formula; functional; nearest C neighbor distance in the transition-state geometry of the most favorable hop [Å]; height above the topmost atom of the clean surface at the saddle point of the lowest-barrier hop [Å]; Bader charge at the transition state of the lowest-barrier hop [e]; magnitude of the adatom's Hirshfeld spin moment at the transition state of the lowest-barrier hop [μ_B]
adsorbed Ti monomer on graphene; r²SCAN+rVV10; 2.24; 2.09; 0.68; 2.88